With r2SCAN, we obtain for TlCr(SO4)2 [P-3m1] a formation energy of -1.61 eV per atom.

Calculations on Cs<sub>2</sub>GeBr<sub>6</sub> [Fm-3m] with HSE06 yield a formation energy of -1.23 eV per atom.

With r2SCAN, we obtain for LuAuGe [F-43m] a formation energy of -0.78 eV per atom.

With PBE, we obtain for LiCu<sub>3</sub>HfS<sub>4</sub> [P-43m] a formation energy of -0.83 eV per atom.

With r2SCAN, we obtain for Gd<sub>3</sub>CoRh<sub>2</sub>Sn<sub>3</sub> [P-62m] a formation energy of -0.74 eV per atom.

With r2SCAN, we obtain for Li<sub>2</sub>GaVO<sub>4</sub> [I-4m2] a formation energy of -2.32 eV per atom.

Calculations on Y3Cu2Zn2P5 [R3m] with r2SCAN yield a formation energy of -1.07 eV per atom.

Calculations on CsPdF5 [Immm] (no spin) with r2SCAN+rVV10 yield a formation energy of -2.03 eV per atom.

With PBEsol, we obtain for HfMoTe<sub>2</sub>S<sub>2</sub> [P3m1] a formation energy of -0.93 eV per atom.

Calculations on monoclinic Cu<sub>2</sub>SiS<sub>3</sub> [Cc] with HSEsol yield a formation energy of -0.61 eV per atom.

Calculations on MgFeP<sub>8</sub> [P-1] with r2SCAN+rVV10 yield a formation energy of -0.29 eV per atom.

With r2SCAN+U, we obtain for Cs<sub>5</sub>Co<sub>2</sub>O<sub>6</sub>(O<sub>3</sub>) [P1] a formation energy of -1.19 eV per atom.